Calculated properties

crystal  space group  theory  remark  relative energy E_rel (reference: I-42m ordering) [meV per atom]
Cd3HgTe4  Amm2  MS1  doubtful: it includes the strain energy of another functional's geometry  -0.631
MgGa2SiAs4  C2  LDA  doubtful: it includes the strain energy of another functional's geometry  21.74
HfZr2Pt4Bi4  Ama2  GGA-PBEsol  -  4.346
NaZn2AlSe4  P1  LDA  doubtful: it includes the strain energy of another functional's geometry  22.23
NaHg2GaS4  Ama2  BEEF-vdW  doubtful: it includes the strain energy of another functional's geometry  27.71
CuZn2AlTe4  C2  r2SCAN0  doubtful: it includes the strain energy of another functional's geometry  0.983
AuCu2GaTe4  Amm2  r2SCAN-L  doubtful: it includes the strain energy of another functional's geometry  -6.310
LiZn2ScO4  Aem2  AM05  doubtful: it includes the strain energy of another functional's geometry  12.01